[GGA-PBEsol] C49 TiSi2 (Cmcm), (1 0 0) surface, 3.5 Å thick layer: workfunction = 4.44 eV [measured: TiSi2 (Fddd): work function 4.1 eV]
[GGA-PBE] CdGeN2 (R3m) (remark: doubtful): density of states within about 0.4 eV of the Fermi energy = 0.120 states/eV per atom